Calculated properties

Compound  Case  Method  Remark  Quadrupole coupling C_Q of ¹⁷O [MHz]  Field-gradient asymmetry η
low-density amorphous structure of InGaZnO4 at 4.75 grams per cubic centimetre  O atom (neighbours Ga at 1.86 Å (which has 4 O), Zn at 1.99 Å (4 O), In at 2.34 Å (6 O), In at 2.44 Å (5 O); 2.9 Å from the defect) at an O vacancy holding one H (charge -1; as H on metal; the missing O was bonded to 2 In and 1 Zn; nearest metals Zn at 1.8 Å, In at 2.3 Å, In at 2.3 Å, Ga at 3.2 Å and Ga at 3.7 Å)  LAK on r²SCAN geometries  such values missed their lab check; a learned potential made the glass; metals trap two of the electrons, and in HSE06 such forms are almost never as stable as charge +1  -3.55  0.43